Task: estimate the r2SCAN+rVV10 result for GaEt3 adsorbed on fluorinated wurtzite ZnO(10-10), with 11.9 F per nm² (coverage 0.75 per nm², intact) (remark: partly dissociated, with a bond stretched by over 18%; the surface is metastable, as it has a lower form; at best metastable, as a reacted form is lower in r2SCAN+rVV10; a bond of the surface opens).
Answer: shortest bond from adsorbate C to surface Zn 2.00 Å, shortest bond from adsorbate Ga to surface F 1.98 Å and largest change in Ga-C bond length on adsorption 0.474 Å